Calculated properties

W3Ru3AlSi2 in P-62m, #189, under 8 GPa
functional: PBE
lattice parameter along the a axis: 6.098 Å
unit-cell edge length c: 3.939 Å
calculated density: 12.28 g/cc
average distance from each atom to its closest neighbor: 2.446 Å
shortest W–neighbor distance in the first coordination shell: 2.662 Å
d_max from W to its first coordination shell: 3.384 Å